Calculated properties

## Li3AgZn2Ge2O8 [No. 81]
r²SCAN results
formation energy from the elements: -1.78 eV per atom

## MgBeH4 [No. 62]
r²SCAN results
formation energy from the elements: -0.17 eV per atom

## Ni6IrAl6Si2 [R-3m]
OFR2 results
formation energy from the elements: -0.60 eV per atom

## CsBeVO4 [No. 216]
r²SCAN results
formation energy from the elements: -2.69 eV per atom

## Zr2Re7N14 [No. 40]
r²SCAN results
formation energy from the elements: -0.50 eV per atom

## HfNiGe [F-43m]
r2SCAN+rVV10 results
formation energy from the elements: -0.83 eV per atom

## Cu3GaAl10O18 [No. 1]
r²SCAN results
formation energy from the elements: -2.79 eV per atom

## Sr2Mo3O8 [No. 160]
HSE06 results
formation energy from the elements: -2.29 eV per atom